Calculated properties

1. C2/c BiVO$_{4}$(11$\bar{1}$) covered by R$\bar{3}$m Bi(01$\bar{1}$2): r2SCAN+rVV10 (remark: this method failed a lab check: work of separation) work of interfacial separation 0.398 J/m²